At the r2SCAN level, amorphous Ga2O3 (remark: a learned potential made the glass) shows a share of Ga atoms with coordination number 4 of 47 %, a share of Ga atoms with coordination number 5 of 46 % and a share of Ga atoms with coordination number 6 of 7 %.
At the r2SCAN level, amorphous Ga-Zn oxide (Ga:Zn = 5:1) (remark: a learned potential made the glass) shows a share of Ga atoms with coordination number 4 of 60 %, a share of Ga atoms with coordination number 5 of 38 % and a share of Ga atoms with coordination number 6 of 2 %.